Computed values

| formula | symmetry | system | theory | specific surface energy [J m-2] |
|---|---|---|---|---|
| Ta₄Mo₅ | I4/mmm | (110) face, 13.6 Å thick layer | r²SCAN+SOC | 2.8 |